Simulation summary

## MgRh4O8 (R3m)
PBEsol results
ρ_calc: 6.176 g/cm³
mean NN distance: 1.975 Å
lattice parameter a: 6.036 Å
lattice parameter c: 14.42 Å
average distance from the Rh site to the atoms in its nearest-neighbour shell: 2.001 Å

## Ca3MnReS7 (I4mm)
revPBE results
DOS within ~0.4 eV of EF: 0.427 states/eV per atom
spin polarisation near the Fermi level: 23.20 %
maximum atom-resolved spin moment: 3.261 μB

## In3GaSe4 (Cmmm), uniaxial strain ∥ [001]: +1.5%
MACE-MPA-0 (machine-learned potential) results
cell volume per atom: 25.5 Å3/atom

## MoFeSn (P63/mmc), -3% biaxial strain in the (0001) plane
WC results
DOS within ~0.2 eV of EF: 0.914 states/eV per atom
maximum atom-resolved spin moment: 1.802 μB